| Compound | Functional | Remark | Excess energy of Ga on a substitutional site over the most favorable Ga configuration there [eV] | Energy of the Ga–vacancy complex on Ru sites above the most stable Ga configuration there [eV] |
|---|---|---|---|---|
| Ga diffusion in bulk hcp Ru | RPBE | the same calculation in r2SCAN missed its lab check | 0.00 | 2.34 |